Computed values

We ran isotropic Eliashberg theory in r²SCAN on monoclinic lithium scandium oxide (LiSc2O3) [C2/m, no. 12] (spin-orbit: if heavy) and found that its superconducting critical temperature T_c from the isotropic Eliashberg equations is 12.7 K.